Crystal & Symmetry & System & Functional & Remark & Result \\
\hline
CaLaZn(100) surface & No. 107 & 5.4 Å thick film & HSE06 & - & density of states within about 0.2 eV of the Fermi level 0.555 states/eV per atom \\
NbSn₅ & No. 51 & - & r2SCAN & - & density of states within about 0.4 eV of the Fermi level 0.432 states/eV per atom \\
IrCo2Ni2Al5 & P4mm & neutral Ni vacancy (next to 8 Al, 2 Co and 4 Ni), 40-atom cell & PBEsol & - & density of states within about 0.4 eV of the Fermi level 0.441 states/eV per atom; spin polarisation near the Fermi level 7.94 %; net spin moment of the cell 3.346 μB; largest spin moment on one atom 0.516 μB \\
gamma-MoC & - & In_Mo center, substitution level 1/18 & HSEsol & - & density of states within about 0.4 eV of the Fermi level 0.192 states/eV per atom \\
Ba₄Co₃NiGa₈ & No. 8 & - & HISS & - & density of states within about 0.4 eV of the Fermi level 0.496 states/eV per atom \\
Mn₂Fe₂PdNi₃ & No. 123 & - & PBEsol & - & density of states within about 0.2 eV of the Fermi level 0.817 states/eV per atom; spin polarisation near the Fermi level -22.50 %; shear modulus (Hill average) 79.60 GPa; Young's modulus (Hill average) 207.6 GPa; elastic constant C11 292.5 GPa; elastic constant C12 53.85 GPa \\
BaBiO₃ & No. 2 & Se_Bi center (site 2 of 2), substitution level 1/6 & r2SCAN & - & substitution energy 1.57 eV \\
NiPS & P21/c & (010) surface, 5.5 Å film & r2SCAN & - & calculated band gap 0.00 eV \\
Hf2TiSe4Te2 & Cm & sheet, 1 layer & rVV10 & - & work function 5.11 eV \\
MgZnS2 & I-42d & (110) surface, 9.8 Å film & HISS & - & calculated band gap 4.53 eV \\
Ca2Au3InAl4 & P-4m2 & neutral In-on-Au antisite (5-fold site), 30-atom cell, from the pure elements & HSE06 & doubtful: it includes the strain energy of another functional's geometry & formation energy 1.38 eV \\
HfZr2S3Se3 & Cm & sheet, 1 layer & TASK & doubtful & ionization energy 6.26 eV \\
Ca₂Zn₃(100) surface & No. 71 & 4.4 Å thick film & BEEF-vdW & doubtful & density of states within about 0.2 eV of the Fermi level 1.094 states/eV per atom \\
Al₂SnTe & No. 122 & - & r2SCAN & - & formation energy -0.16 eV/atom \\
MgRhPdGa & No. 216 & neutral V_Mg center, 32-atom supercell, referenced to the pure elements & PET-MAD-S 1.6 (machine-learned potential) & - & formation energy 1.71 eV \\
Y₈InSe₄(101) surface & No. 87 & 7.5 Å thick film & HISS & - & calculated band gap 0.00 eV \\